First-principles data

- ZnGaSnSb3 (space group Imm2), 119Sn Mössbauer spectrum: r2SCAN+rVV10 Sn Mössbauer shift δ (w.r.t. CaSnO₃ or SnO₂) 1.99 mm/s, Sn quadrupole splitting -0.41 mm/s, zz component of the Sn electric-field-gradient tensor in its principal axis system 4.67 ×10²¹ V/m², Sn quadrupolar asymmetry parameter ηQ 0.54
- C18H48GeSi3Sn (space group R3), 119Sn Mössbauer spectrum: r2SCAN+rVV10 Sn Mössbauer shift δ (w.r.t. CaSnO₃ or SnO₂) 1.53 mm/s, Sn quadrupole splitting -0.47 mm/s, zz component of the Sn electric-field-gradient tensor in its principal axis system 5.69 ×10²¹ V/m², Sn quadrupolar asymmetry parameter ηQ 0.00